Compound  Symmetry  System  Theory  Remark  Result  measured
molybdenum trioxide-II  -  P on the Mo site, 25% P substitution  hybrid DFT (HSE06)  doubtful  calculated largest spacing between adjacent energy levels near the Fermi level 2.364 eV  MoO3 (Pnma): band gap 3.1 eV (n-type)
MgTl2SiTe4  I-42m  neutral Te vacancy, 32-atom cell  hybrid DFT (HSE06)  -  calculated largest spacing between adjacent energy levels near the Fermi level 0.892 eV; calculated energy of the lowest unoccupied state relative to the highest occupied state 0.892 eV  -
Li4Sr3Ge2N6  C2/m, #12  neutral missing Ge atom, 45-atom host supercell  DFT (r2SCAN)  -  calculated largest spacing between adjacent energy levels near the Fermi level 1.251 eV; calculated energy of the lowest unoccupied state relative to the highest occupied state 0.000 eV  -
Mg4STe3  Pmm2, #25  -  r²SCAN+D3(BJ)-ATM  -  calculated largest spacing between adjacent energy levels near the Fermi level 2.380 eV; calculated energy of the lowest unoccupied state relative to the highest occupied state 2.380 eV  -
Rb2LiAsO4  P21  Cs substituting for Rb (7-fold site), 1 in 8  r²SCAN+D4  -  calculated largest spacing between adjacent energy levels near the Fermi level 4.545 eV; calculated energy of the lowest unoccupied state relative to the highest occupied state 4.545 eV  -
mercuric oxide  P3221, #154  Co on the Hg site, 1-in-12 replacement  PBE0  doubtful  calculated largest spacing between adjacent energy levels near the Fermi level 2.208 eV  undoped HgO (montroydite, Pnma): band gap 1.9 eV
Ga4BAs3Sb2  R3m, #160  -  hybrid DFT (HSE06)  -  calculated largest spacing between adjacent energy levels near the Fermi level 0.433 eV; calculated energy of the lowest unoccupied state relative to the highest occupied state 0.433 eV  -
ζ-niobium pentoxide  -  Re on the Nb site, 1-in-8 replacement  DFT (PBEsol)  -  calculated largest spacing between adjacent energy levels near the Fermi level 1.815 eV; calculated energy of the lowest unoccupied state relative to the highest occupied state 0.027 eV  Nb2O5 (phase not stated): band gap 3.4 eV (n-type)
Cu2SiS3  Cmc21, #36  Fe on the Si site, 1-in-6 replacement  hybrid DFT (HSE06)  -  calculated largest spacing between adjacent energy levels near the Fermi level 1.182 eV; calculated energy of the lowest unoccupied state relative to the highest occupied state 0.000 eV; net spin magnetization integrated over the cell 4 μ_B; largest on-site spin moment 3.729 μ_B  undoped Cu2SiS3 (phase not stated): band gap 2.56 eV
orthorhombic vanadium pentoxide  Pmmn, #59  P on the vanadium site, 1-in-8 replacement  vdW-DF3-opt2  -  calculated largest spacing between adjacent energy levels near the Fermi level 1.486 eV; calculated energy of the lowest unoccupied state relative to the highest occupied state 1.486 eV  V2O5 (Pmmn): band gap 2.17 eV (n-type, bulk oxide)
Na3WO4Cl  P4/nmm, #129  S on the O site, 1-in-16 replacement  WC  -  calculated largest spacing between adjacent energy levels near the Fermi level 3.748 eV; calculated energy of the lowest unoccupied state relative to the highest occupied state 3.748 eV  -
lithium tantalum niobium oxide (Li2TaNbO6)  Pmm2, #25  P on the O site (next to 1 Nb), 1-in-18 replacement  hybrid DFT (HSE06)  doubtful: a missing or small moment may come from starting with too little spin, or none  calculated largest spacing between adjacent energy levels near the Fermi level 0.866 eV; calculated energy of the lowest unoccupied state relative to the highest occupied state 0.000 eV; net spin magnetization integrated over the cell 0.000 μ_B; largest on-site spin moment 0.000 μ_B  -